{"formula": "monoclinic Hg2Mn2MgTe5", "sg": "Cm", "xc": "r2SCAN", "mean distance from the Mn site to its 4 nearest neighbours [Å]": 2.747}